DFT results

At the r2SCAN+rVV10 level, a surface Ru atom (bonded to 9 Ru, and to O of the adsorbate; 0.1 Å above the adsorbate-free surface's top heavy atom; one of 5 alike) beside reacted O3 (split into 3 × O (on Ru)) on bare Ru(0001) (coverage 0.99 per nm²) (remark: other products may be lower) shows a shortest bond length Ru-Ru of 2.57 Å, a longest bond length Ru-Ru of 2.85 Å and a bond length Ru-O (to the adsorbate) of 1.98 Å.